First-principles data

## Ru6ZnSi in P4/mmm, on the lattice of Fe6ZnSi
DFT-LDA results
remark: doubtful: it relaxed to a cell whose proportions differ from the given one's by over 8%
density of states within about 0.2 eV of the Fermi energy: 0.883 states/eV per atom

## Zr2Te in P-3m1, trigonal
mBEEF results
enthalpy of formation: -0.51 eV/atom

## CaLaIr in I4mm
r2SCAN meta-GGA results
electrical resistivity at 300 K: 33.7 micro-ohm cm

## ordered In0.8Ga0.2Sb in I-4, tetragonal
PET-MAD-S 1.6 (machine-learned potential) results
lowest q = 0 optical phonon frequency ν_opt (minus sign if imaginary): 53.42 cm^-1

## mercury(II) fluoride in Pnma, orthorhombic, [100] axis strained uniaxially by +2%
HSE06 hybrid DFT results
remark: without LO-TO splitting
maximum zone-center phonon frequency (no LO-TO splitting): 370 cm^-1

## Au2CaSnSe2Te2 in C2, monoclinic
DFT-LDA results
CBM effective mass: 0.43 mₑ

## HfRu3B in Pm-3m, cubic
HISS+SOC results
cell volume per atom: 13.4 Å³/atom

## WMo3S8 in P-6m2, +2.25% shear strain between [1-100] and [0001]
r2SCAN meta-GGA results
theoretical Eg: 1.00 eV

## Hf2NbBi in P4/mmm
DFT (PBEsol) results
cell volume per atom: 20.9 Å³/atom

## NaBeN in P63/mmc, hexagonal
DD-RSH-CAM results
theoretical Eg: 3.00 eV

## BeHg2Zn2Se5 in I-4m2, tetragonal
GW (G0W0@r2SCAN) results
theoretical direct gap Eg,dir: 1.267 eV

## Pd2AuCu3 in P4/mmm, tetragonal
r2SCAN+SOC results
cell volume per atom: 13.6 Å³/atom